- ordered In0.4Ga0.6Sb (R3m, #160), on the lattice of In2Al3Sb5: DFT (PBEsol) ⟨d_NN⟩ 2.691 Å, ⟨d_NN⟩ (Ga site, 4-fold coordination) 2.693 Å